Simulation summary

ωB97X-D3(BJ) predicts that gaseous NbF5(NHMe2)⁻ (doublet, anion of: (dimethylamine)pentafluoroniobium) has a shortest Nb-F distance (center to ligand) of 1.925 Å, a longest Nb-F distance (center to ligand) of 2.002 Å, a Nb-N distance of 2.363 Å, a smallest F-Nb-F angle of 89 degrees, a largest F-Nb-F angle of 176 degrees and a smallest F-Nb-N angle of 77 degrees.